Computed values

substitutional boron on the carbon site in the vicinity of the polar-face 4H-SiC/SiO₂ interface (interface 1 (SiO₂ on the silicon face, (0001), of 4H-SiC), 3.8 Å into the 4H-SiC) was studied in HISS (remark: one site in one model; shallow levels aren't counted), where its stable charge with the Fermi level at the VBM of 4H-SiC equals 1 e and its stable charge with the Fermi level at the CBM of 4H-SiC equals -1 e.